DFT results

Task: estimate the RPBE//rev-vdW-DF2 result for an adlayer of Cp on Al-terminated γ-TiAl(110) (surface cell area 1.83 nm²) (remark: not checked against measurements; the surface itself rearranges; at best metastable in rev-vdW-DF2; a forced packing, past saturation).
Answer: average formation energy per adsorbed species at 5.5 per square nanometre, relative to CH4 and H2 in the gas phase 7.94 eV

Task: estimate the RPBE//rev-vdW-DF2 result for the CHC adlayer on the Si-terminated TiSi(210) surface (b < c < a) (surface cell area 0.97 nm²) (remark: not checked against measurements; the surface itself rearranges; lies above a mixture of thinner and denser layers in rev-vdW-DF2).
Answer: average formation energy per adsorbed species at 5.1 per square nanometre, relative to CH4 and H2 in the gas phase 3.80 eV

Q: What does rev-vdW-DF2 give for CH3C/t-WSi2(112), Si-terminated surface (surface cell area 1.24 nm²) (remark: not checked against measurements; the surface itself rearranges; a forced packing, past saturation)?
A: The average formation energy per adsorbed species at 9.6 per square nanometre, relative to CH4 and H2 in the gas phase is 2.29 eV.

Q: What does r²SCAN+rVV10//rev-vdW-DF2 give for an adlayer of NbCp on Si-terminated NbSi2(10-12) (2.05 nm² cell) (remark: not checked against measurements)?
A: The adsorbate formation energy averaged over the layer, 0.5 nm⁻², with chemical potentials set by Nb(s), CH4(g) and H2(g) is 3.70 eV, the adsorbate formation energy averaged over the layer, 1.0 nm⁻², with chemical potentials set by Nb(s), CH4(g) and H2(g) is 3.69 eV, the adsorbate formation energy averaged over the layer, 1.5 nm⁻², with chemical potentials set by Nb(s), CH4(g) and H2(g) is 3.84 eV and the adsorbate formation energy averaged over the layer, 3.9 nm⁻², with chemical potentials set by Nb(s), CH4(g) and H2(g) is 4.64 eV.